Q: What does transition-state theory on RPBE with r2SCAN+rVV10's prefactor give for one adsorbed F atom on an Mo(211) substrate (remark: the same calculation in r2SCAN+rVV10 missed its lab check on barriers)?
A: The adatom hop rate per path along the second-easiest diffusion direction at 25 °C is 1.2e-06 s⁻¹, the adatom hop rate per path along the second-easiest diffusion direction at 100 °C is 0.0075 s⁻¹, the adatom hop rate per path along the second-easiest diffusion direction at 250 °C is 150 s⁻¹ and the adatom hop rate per path along the second-easiest diffusion direction at 400 °C is 38000 s⁻¹.

Task: estimate the transition-state theory on r2SCAN+rVV10 with PBEsol's prefactor result for one adsorbed Y atom on an Ru(101̄0) substrate (remark: this method missed its lab check on barriers; the program warned about an electronic state; the slab's magnetism may be an artefact).
Answer: adatom hop rate per path along the second-easiest diffusion direction at 25 °C 5.5e-09 s⁻¹, adatom hop rate per path along the second-easiest diffusion direction at 100 °C 6.5e-05 s⁻¹, adatom hop rate per path along the second-easiest diffusion direction at 250 °C 2.9 s⁻¹ and adatom hop rate per path along the second-easiest diffusion direction at 400 °C 1100 s⁻¹

Task: estimate the transition-state theory on RPBE with r2SCAN+rVV10's prefactor result for one adsorbed F atom on an Al(110) substrate (remark: the same calculation in r2SCAN+rVV10 missed its lab check on barriers).
Answer: adatom hop rate per path along the second-easiest diffusion direction at 25 °C 1300 s⁻¹, adatom hop rate per path along the second-easiest diffusion direction at 100 °C 89000 s⁻¹, adatom hop rate per path along the second-easiest diffusion direction at 250 °C 1.2e+07 s⁻¹ and adatom hop rate per path along the second-easiest diffusion direction at 400 °C 1.7e+08 s⁻¹